First-principles data

At the r2SCAN+rVV10 level, Br adsorbed on clean Au(100), coverage 11.9 nm⁻² (1.34 nm² surface cell) (remark: a rebuilt layer, which a real surface needn't reach; from a provisional projection) shows a mean Br-Au ICOHP (added Br bonded to 2 Au) of -1.69 eV and a mean Br-Au bond order ICOBI (added Br bonded to 2 Au) of 0.30.